Computed values

Calculations on the polar Pca2₁ phase of Hf0.5Zr0.5O2 with 3.12 cat.% La and 3.12 cat.% P (unstressed, one Hf15Zr15LaPO64 SQS, +P to −P along the lowest unconstrained path located, 32 f.u. switched) with r2SCAN (remark: not checked against measurements; its saddle is one of uniform reversal) yield a ferroelectric switching energy barrier of 31.1 meV per formula unit.

With PBEsol, we obtain for the band of the bend of OH bonded to Si (mixed with the Si-O stretch of OH bonded to Si; motion of the slab's own bonds; the higher in wavenumber of 2 such; 4 modes per cell) at the reacting site before the step O-SiMe3* + Al2Me6 → O-Al2Me5* + SiMe4 (earlier: SiMe3(NMe2) binds at O-H and loses NMe2 as HNMe2) on α-cristobalite SiO2(101) surface with 4.9 single silanol groups per nm² (computational cell 1.6 nm² in area) (remark: not checked against measurements) an IR intensity per cell from the dynamic dipole normal to the surface of 47 km/mol.

With PBEsol on r²SCAN geometries, we obtain for vacancy-assisted magnesium migration in Nb4N3 in I4/mmm (Nb sublattice, paired with V_Nb, rich limits at the elemental references or the onset of spontaneous vacancy formation, other compounds not considered) (remark: the same calculation in r2SCAN missed its lab check; diffusion in real samples may be far faster) a Nb-rich activation energy for diffusion via equilibrium vacancies of 5.63 eV and a N-rich activation energy for diffusion via equilibrium vacancies of 3.59 eV.

With harmonic transition-state theory on r²SCAN+rVV10//rev-vdW-DF2, we obtain for the reaction IrF6* → IrF5* + F* on Ir(111) precovered with 7.8 O per nm² (1.03 nm² cell) (remark: the same calculation in rev-vdW-DF2 missed its lab check on clean surfaces' barriers; may be too fast, as any rise to the separated fragments isn't counted) a log₁₀ of the forward rate constant kf (s⁻¹) at 200 °C of 1.3, a log₁₀ of the forward rate constant kf (s⁻¹) at 300 °C of 3.2, a log₁₀ of the forward rate constant kf (s⁻¹) at 400 °C of 4.5 and a log10 of the reactive uptake coefficient at 300 °C, excluding site blocking by the layer of 0.0.

With RPBE//rev-vdW-DF2, we obtain for the reaction CH3C(CH2)CH3* → CH3C(CH)CH3* + H* on Mo/Si-terminated tetragonal MoSi2(110) an apparent activation barrier, referenced to the gas-phase reactant of 0.77 eV.

Calculations on platinum incorporated on the silicon sublattice in 4H-SiC in P63mc (4H polytype, charge 0, spin 1, on the hexagonal site of Si, about Cs symmetry, nucleus: Si with 4 C at 1.85 to 1.89 Å, 3.13 Å from the atom with the most spin, mean of 2 alike) with PBEsol on HSE06 geometries (remark: the ground state is unsure) yield a ∫(ρ↑ − ρ↓) dV over the atom's Voronoi cell of 0.030 electrons.

With r²SCAN+rVV10, we obtain for a shorted capacitor of polar (Pca21) Hf0.5Zr0.5O2 (001) between O-ended RuO2(100) electrodes (8 cation planes thick, ordered alloy, rutile RuO2 strained to fit the film, abrupt single-domain model, polarization counted from cubic fluorite, with 1/2 O removed and 1/2 F added for each outermost cation at its top interface, polarized toward the top interface) (remark: not checked against measurements; an electrode reconstructed; an energy is sensitive to spin; the reference film became distorted at an interface; includes any change in the interface's reconstruction) an energy change from the stoichiometric interface (relative to O2 and F2 at 0 K, uncorrected) of -1.37 eV per O replaced.

With HISS, we obtain for N occupying the oxygen site in amorphous 3:1:1 In-Ga-Zn oxide (oxygen position formerly bound to one zinc (1.92 Å) and two indium atoms (2.06, 2.08 Å)) (remark: a learned potential made the glass; not checked against measurements, and a related check on crystals missed; a single hole may be bound too weakly; one site in one model; includes a lasting rearrangement of the glass) an effective correlation energy U_eff of 0.21 eV.

With PBEsol on HSE06 geometries, we obtain for a carbon substitutional adjacent to a bismuth substitutional in Si (charge 0, spin 1/2, about C3v symmetry, nucleus: C with 3 Si at 1.93 Å and 1 Bi at 2.60 Å, part of the defect and with the most spin) a ¹³C isotropic hyperfine parameter a_iso of 73.8 MHz, a ¹³C anisotropic hyperfine parameter b (A∥ = a + 2b) of 18.3 MHz and a ∫(ρ↑ − ρ↓) dV over the atom's Voronoi cell of 0.213 electrons.

Calculations on a Ga atom (bonded to 4 O; 2.29 Å from the defect) at an O vacancy (charge +2; the missing O was bonded to 2 In, 1 Ga and 1 Zn; nearest metals Zn at 2.2 Å, Ga at 2.3 Å, In at 2.5 Å, In at 2.5 Å and Ga at 3.2 Å) in In-Ga-Zn oxide (amorphous, 4:1:1 metal atomic ratio) with HSE06 on r²SCAN geometries (remark: such values missed their lab check; a learned potential made the glass; includes a lasting rearrangement of the glass) yield a quadrupole interaction constant C_Q of the ⁷¹Ga nucleus of 17.7 MHz.

With HISS, we obtain for the oxygen self-interstitial in hexagonal La2O3 (total spin moment of 1 μB in the +1 charge state and 0 μB in the 0 charge state) (remark: one charge is never the lowest (negative U)) a mass-weighted atomic displacement between the relaxed +1 and 0 charge states of 3.57 amu^½ Å and a largest atom displacement on changing charge state, +1/0 of 0.16 Å.

With r2SCAN, we obtain for an iridium substitutional in W in Im-3m a net Bader charge of iridium of -1.32 e, a local magnetic moment on Ir of 0 μ_B, a trace of the relaxation volume tensor of -1.2 Å^3 and a closest Ir-W contact of 2.77 Å.